Simulation summary

Crystal & Case & Theory & Remark & Ti 2p3/2 BE shift from the substrate signal [eV] \\
\hline
clean (100)-oriented TiN surface & surface Ti atom (bonded to 5 N, and to O of the adsorbate; 0.1 Å below the adsorbate-free surface's top heavy atom; one of 3 alike) beside intact adsorbed tricarbonyl(2,3-dimethylbutadiene)ruthenium, coverage 0.86 × 10¹⁴ cm⁻² & RPBE ΔSCF on r2SCAN+rVV10 geometries & its lab check passed, but had no case like this & 0.17 \\
bare C54-phase TiSi$_{2}$(001) & surface Ti atom (bonded to 8 Si, and to Cl and Ta of the adsorbate; level with the adsorbate-free surface's top heavy atom; one of 2 alike) beside intact adsorbed TaCl5, coverage 0.64 × 10¹⁴ cm⁻² & PBEsol ΔSCF on r2SCAN+rVV10 geometries & its lab check passed, but had no case like this; the thin slab distorts; the surface is metastable, as it has a lower form; at best metastable, as a reacted form is lower & 0.56 \\